DFT results

Within GGA-PBEsol, Al₂FeRh₃ (P4/mmm, No. 123) is found to have a density of states within about 0.4 eV of the Fermi level of 0.530 states/eV per atom, a spin polarisation near the Fermi level of -54.76 % and a largest spin moment on one atom of 3.090 μB.
The Ni_{Co} defect in AlBe₄Co (F-43m, No. 216) (1 of 8 replaced) was studied in HSE, where its calculated widest gap near the Fermi level equals 0.334 eV and its calculated gap between filled and empty levels equals 0.000 eV.
Within r2SCAN+D3(BJ), Mo2SSe2Te (Cm) is found to have a formation energy of -0.70 eV per atom.
GaIn₅Mg₄(101) surface (P4/mmm, No. 123) (t_film = 12.8 Å) was studied in HSE (remark: doubtful: the cells may differ in a second way, such as a distortion that only some of them made, so their differences needn't come from the stated change), where its density of states within about 0.2 eV of the Fermi level equals 0.381 states/eV per atom.
Cd₂Mg₂S₃Te (R3m, No. 160) was studied in HSE, where its formation energy equals -1.01 eV per atom.
Within PET-MAD-S 1.6 (machine-learned potential), AuIn₂ (I4/mcm, No. 140) is found to have a bulk modulus of 56 GPa.
dolomite-type B₂BaO₆Sn was studied in r2SCAN0, where its calculated widest gap near the Fermi level equals 6.900 eV and its calculated gap between filled and empty levels equals 6.900 eV.
Within PET-OMat-S (machine-learned potential), Co₅Ta₂W (Pmmm, No. 47) is found to have a volume of 12.9 Å³ per atom.
Within r²SCAN, Be substituting for Ge in Ge (P-3m1) (1 in 36) (remark: doubtful: the cell may not be fully relaxed) is found to have a change in volume per atom of -1.079 %.
Within HSE, a neutral Y interstitial in Y4SbAsSe2 (P2/m) (32-atom cell, from the pure elements) (remark: doubtful: it includes the strain energy of another functional's geometry) is found to have a formation energy of 4.56 eV.
Within LDA (VWN), CoCuO₄Pd₂ (P2/m, No. 10) is found to have a density of states within about 0.4 eV of the Fermi level of 0.661 states/eV per atom, a spin polarisation near the Fermi level of -10.98 % and a largest spin moment on one atom of 0.406 μB.
Pb₆Se₅(010) surface (C2/m, No. 12) (t_film = 6.3 Å) was studied in r²SCAN, where its electron affinity equals 4.81 eV.